r2SCAN run on monoclinic Zn2Si2SbAs3 in C2, #5, at 600 K finished: frequency below which phonons contribute 50% of κ_L in 100 nm grains = 60 1/cm, frequency below which phonons contribute 90% of κ_L in 100 nm grains = 139 1/cm
r2SCAN run on rhombohedral Gd3InO6 in R-3, #148 finished: direction-averaged coefficient of linear thermal expansion (CLTE) at 300 K = 6.4 ppm/°C, average linear CTE (300–1000 K) = 7.5 ppm/°C, fully quasi-harmonic thermal expansion coefficient at 300 K = 6.6 ppm/°C, Gruneisen constant at 300 K = 1.22, thermal pressure coefficient γ_V at 300 K = 2.8 MPa/K, zero-point volume expansion = 0.57 % of volume